Be17Nb2 (R-3m, rhombohedral) by r²SCAN + SOC (remark: The undoped crystal's own electrons and holes change the coefficient by 10 μV/K or more up to 10²¹ per cm³ at 300 K, up to 10²¹ at 600 K and up to 10²¹ at 900 K, and the second set's often at heavier doping and lower temperature too. Those values hang on the overlap, and on giving electrons and holes the same relaxation time) -> conductivity-to-relaxation-time ratio (undoped, a direction, 300 K) 380 ×10¹⁸ per Ω m s, conductivity-to-relaxation-time ratio (undoped, a direction, 600 K) 370 ×10¹⁸ per Ω m s, conductivity-to-relaxation-time ratio (undoped, a direction, 900 K) 350 ×10¹⁸ per Ω m s, c-axis electrical conductivity per relaxation time σ/τ of the undoped material at 300 K 430 ×10¹⁸ per Ω m s, c-axis electrical conductivity per relaxation time σ/τ of the undoped material at 600 K 420 ×10¹⁸ per Ω m s, c-axis electrical conductivity per relaxation time σ/τ of the undoped material at 900 K 410 ×10¹⁸ per Ω m s